Within r²SCAN+rVV10, a single Ir adatom on Cu(100) under 1.5% of biaxial compression (remark: this method missed its lab check on metal adatoms) is found to have an adsorption energy from the free atom (negative if bound) of -4.992 eV.